{"compound": "an interstitial O2 molecule in amorphous In-Zn oxide (In:Zn = 2:1)", "system": "at a site beside a void where it rests at charge 0 as a triplet O2 molecule, with O bonded to no metal, and O bonded to In at 2.56 Å, Fermi level at the conduction band minimum, against O2 gas", "method": "DFT (r2SCAN)", "remark": "a learned potential made the glass; not checked against measurements, and a related check on crystals missed; without dispersion; one site in one model; in a larger cell the conduction band may take its electrons", "defect formation energy E^f[X^q] for q = -1 [eV]": 0.99}
{"compound": "cyclo[C(C(C)(CH))CHCHCCHCH]* on Ru(10-11)", "method": "RPBE//rev-vdW-DF2", "remark": "the same calculation in rev-vdW-DF2 missed its lab check", "formation energy ΔEf with respect to gaseous CH4 and H2 [eV]": 11.46}
{"compound": "SiH2SiH2 adsorbate on IrSi(011) with Si termination, indexed with axes b < a < c", "method": "rev-vdW-DF2", "remark": "this method missed its lab check; an adsorbate has partly split; a pose with a barely broken bond is lower; some starts fell apart, so it may be short-lived", "formation energy ΔEf with respect to gaseous SiH4 and H2 [eV]": -1.82}
{"compound": "AlCpCl adsorbed on Al/Rh-terminated RhAl(110)", "method": "RPBE//rev-vdW-DF2", "remark": "the same calculation in rev-vdW-DF2 missed its lab check; some starts fell apart, so it may be short-lived", "reaction energy to form it from solid aluminum and gaseous CH4, HCl and H2 [eV]": 4.29}
{"compound": "N on O's site in amorphous In-Ga-Zn oxide (In:Ga:Zn = 5:1:3)", "system": "mean over sites, Fermi level at the conduction band minimum, against ½N2 and ½O2", "method": "DFT (r2SCAN)", "remark": "a learned potential made the glass; not checked against measurements, and a related check on crystals missed", "defect formation energy E^f[X^q] for q = +1 [eV]": 5.17, "defect formation energy E^f[X^q] for q = -1 [eV]": 4.37}
{"compound": "Al(N(CH3)2)(Me-amd) adsorbed on Al-terminated RuAl(100)", "system": "Me-amd: N,N'-dimethylacetamidinate", "method": "rev-vdW-DF2", "remark": "this method missed its lab check", "reaction energy to form it from solid aluminum and gaseous CH4, NH3 and H2 [eV]": 3.45}
{"compound": "CHCO/Rh(111) adsorption system", "method": "RPBE//rev-vdW-DF2", "remark": "the same calculation in rev-vdW-DF2 missed its lab check", "formation energy referenced to gas-phase CH4, H2O and H2 [eV]": 3.26}
{"compound": "RuTi", "space_group": "Pm-3m", "system": "neutral Ti vacancy, rich limits set by the pure elements or spontaneous vacancies, ignoring other compounds", "method": "PBEsol on r2SCAN geometries", "remark": "not checked against measurements", "formation energy under Ru-rich conditions [eV]": 2.15, "formation energy under Ti-rich conditions [eV]": 3.66}
{"compound": "BBB/Ir(111) adsorption system", "method": "r2SCAN+rVV10//rev-vdW-DF2", "remark": "the same calculation in rev-vdW-DF2 missed its lab check", "formation energy ΔEf with respect to gaseous BH3 and H2 [eV]": -4.54}
{"compound": "Ta(NH)F/ε-TaN(10-11) (N-terminated surface)", "method": "optB88-vdW//rev-vdW-DF2", "remark": "the same calculation in rev-vdW-DF2 missed its lab check", "reaction energy to form it from solid tantalum and gaseous HF, NH3 and H2 [eV]": -3.51}
{"compound": "ScCl adsorbed on the ScSi (010) face terminated by scandium and silicon (c axis shortest, b axis longest)", "method": "r2SCAN+rVV10//rev-vdW-DF2", "remark": "the same calculation in rev-vdW-DF2 missed its lab check; the program warned about an electronic state", "formation energy referenced to solid Sc and gas-phase HCl and H2 [eV]": -1.98}
{"compound": "Mo((CH3)3CN)2N adsorbed on Mo/N-terminated β-Mo2N(001)", "method": "r2SCAN+rVV10//rev-vdW-DF2", "remark": "the same calculation in rev-vdW-DF2 missed its lab check; the program warned about an electronic state", "reaction energy to form it from solid molybdenum and gaseous CH4, NH3 and H2 [eV]": 3.96}
{"compound": "CH3CH(CH3)NCHCNC(CH2)CH3 on Si-terminated NiSi2(111)", "method": "r2SCAN+rVV10//rev-vdW-DF2", "remark": "the same calculation in rev-vdW-DF2 missed its lab check", "formation energy referenced to gas-phase CH4, NH3 and H2 [eV]": 8.07}
{"compound": "CHOH on Al/Ir-terminated IrAl(110)", "method": "RPBE//rev-vdW-DF2", "remark": "the same calculation in rev-vdW-DF2 missed its lab check", "formation energy referenced to gas-phase CH4, H2O and H2 [eV]": 1.62}
{"compound": "RuI2 adsorbed on CsCl-type RuSi(110) with Ru/Si termination", "method": "rev-vdW-DF2", "remark": "this method missed its lab check", "formation energy referenced to solid Ru and gas-phase HI and H2 [eV]": -2.19}
{"compound": "interstitial carbon near the 4H-SiC(11-20)/SiO2 interface", "system": "0.9 Å into the amorphous SiO2 from interface 1, bonded to 1 C + 1 O at charge +2, bonded to 1 O at charge -2, Fermi level at the VBM of 4H-SiC, against graphite", "method": "DFT (r2SCAN)", "remark": "one site in one model; includes a wider rearrangement of the stack; the defect moves or rebonds away from this site; not checked against measurements", "E^f (q = 0) [eV]": 1.05}
{"compound": "CH3CCHCCH on Al/Co-terminated CoAl(110)", "method": "r2SCAN+rVV10//rev-vdW-DF2", "remark": "the same calculation in rev-vdW-DF2 missed its lab check; the slab's lower magnetic state isn't used", "formation energy ΔEf with respect to gaseous CH4 and H2 [eV]": 4.89}
{"compound": "interstitial F in amorphous In-Ga-Zn-O with an In:Ga:Zn atomic ratio of 3:2:1", "system": "site where it relaxes to a fluoride ion in charge state -1, F coordinated to two In atoms at 2.15 and 2.27 Å, EF at the CBM, relative to ½F2", "method": "DD-PBE0", "remark": "a learned potential made the glass; not checked against measurements; one site in one model", "defect formation energy E^f[X^q] for q = -1 [eV]": -3.50}
{"compound": "near-interface oxygen vacancy in a-HfO2/a-InGaZnO4", "system": "3-coordinated site (all Hf) in a-HfO2, 4.4 Å away from interface 2, EF at the top of the a-InGaZnO4 valence band, μ set by molecular O2", "method": "HISS", "remark": "one site in one model; not converged with the cell's size; a lower structure may be missing; not checked against measurements", "E^f (q = +2) [eV]": -2.97}
{"compound": "SiClOCH3 on Si-terminated NbSi2(10-12)", "method": "RPBE//rev-vdW-DF2", "remark": "the same calculation in rev-vdW-DF2 missed its lab check", "formation energy with respect to gaseous CH4, H2O, SiH4, HCl and H2 [eV]": -0.10}
{"compound": "Mo(PF2)(PF3)3 adsorbed on Mo(110)", "method": "RPBE//rev-vdW-DF2", "remark": "the same calculation in rev-vdW-DF2 missed its lab check", "reaction energy to form it from solid molybdenum and gaseous HF, PH3 and H2 [eV]": -5.92}
{"compound": "near-interface oxygen vacancy in a-HfO2/a-InGa3Zn2O8", "system": "with the Fermi level at the a-InGa3Zn2O8 VBM and O2 molecules as reference state, 1.7 Å into a-InGa3Zn2O8 from interface 2, bonds to 2 gallium, 1 indium and 1 zinc", "method": "DFT (r2SCAN)", "remark": "one site in one model; not converged with the cell's size; not checked against measurements", "E^f (q = +1) [eV]": 2.53}
{"compound": "SiN(CH3)2 adsorbed on Si-terminated C54-TiSi2(111)", "method": "optB88-vdW//rev-vdW-DF2", "remark": "the same calculation in rev-vdW-DF2 missed its lab check", "formation energy (gas-phase reference states: CH4, NH3, SiH4, H2) [eV]": 1.25}
{"compound": "N vacancy near the interface of Si3N4 on polar GaN surfaces", "system": "3.7 Å into amorphous Si3N4 from interface 1 (Ga face, (0001), of GaN), site bonded to 3 Si, EF at the GaN VBM, relative to N2 molecules", "method": "HISS", "remark": "one site in one model; the defect moves or rebonds away from this site; includes a wider rearrangement of the stack; not checked against measurements", "E^f (q = -1) [eV]": 3.66}